Calculated properties

## amorphous SiO2 surface model (OH coverage = 4.1 nm⁻²), band of the bend of OH bonded to Si (mixed with the motion of the slab's own bonds; the higher in wavenumber of 2 such; one mode per cell) at the reacting site before the step O-H* + SiH2I2 → O-SiH2I* + HI, cell area 1.5 nm²
DFT-PBEsol results
remark: not checked against measurements; one small patch, and a learned potential made the glass; less sure, as it couples to atoms that were held
out-of-plane IR intensity per cell: 76 km/mol